Simulation summary

r2SCAN+rVV10 run on 0.25 ML O(fcc)/Ir(111)-(2×2), surface Ir atom (bonded to 9 Ir, and to Cl of the adsorbate; 1.2 Å below the adsorbate-free surface's top heavy atom; one of 2 alike) beside reacted GaCl3 (split into Cl2Ga (on Ir) and Cl (on Ir)), θ = 0.98 nm⁻² (remark: other products may be lower) finished: length of the shortest iridium–iridium bond = 2.70 Å, maximum bond distance r_max(Ir–Ir) = 2.77 Å, bond length between surface Ir and adsorbate Cl = 2.43 Å